Computed values

InAuCuSb (P3m1) / PET-OMat-S (machine-learned potential) / C44: 32.29 GPa / Voigt-Reuss-Hill Poisson ratio ν_VRH: 0.371 / longitudinal sound velocity vl (polycrystalline): 3.351 km/s / transverse elastic wave velocity in the polycrystal: 1.518 km/s / θD from the mean sound velocity: 184.0 K